Computed values

## YbGa2 (P63/mmc)
r²SCAN with spin–orbit coupling results
remark: The undoped crystal's own electrons and holes change the coefficient by 10 μV/K or more up to 10²¹ per cm³ at 300 K, up to 10²¹ at 600 K and up to 10²¹ at 900 K, and the second set's often at heavier doping and lower temperature too. Those values, of which some even have their sign reversed, hang on the overlap, and on giving electrons and holes the same relaxation time. r2SCAN can close a real gap
intrinsic thermopower at 300 K: -59 μV/K
intrinsic thermopower at 600 K: -72 μV/K
intrinsic thermopower at 900 K: -72 μV/K

## ZnO (P3m1)
r²SCAN with spin–orbit coupling results
remark: The undoped crystal's own electrons and holes change the coefficient by 10 μV/K or more up to 10¹⁸ per cm³ at 900 K, and the second set's often at heavier doping and lower temperature too. Those values hang on the gap, and on giving electrons and holes the same relaxation time. r2SCAN usually makes a gap too narrow. HSE06 gives these bands a gap of 2.44 eV
thermoelectric power of the undoped crystal parallel to the a axis at 900 K: -498 μV/K
intrinsic c-axis thermopower at 900 K: -577 μV/K